Calculated properties

r2SCAN + SOC run on tetragonal potassium chromium trifluoride in P4/mmm finished: m_L(Cr) with spins along the a direction = -0.010 μB